{"formula": "monoclinic Ir1 Y2 Zn1", "sg": "P2_1/m, monoclinic", "xc": "DFT (r2SCAN)", "principal EFG component V_zz at the Zn site [×10²¹ V/m²]": 6.30, "asymmetry parameter η of the Zn EFG tensor": 0.49, "unsigned quadrupole coupling constant (QCC) of Zn [MHz]": 18.6, "highest pure quadrupole resonance frequency of zinc [MHz]": 5.34}
{"formula": "monoclinic Cd1 Cl2 F1 Tl1", "sg": "P2_1/m, monoclinic", "xc": "r2SCAN+rVV10", "calculated VBM–CBM gap [eV]": 3.97}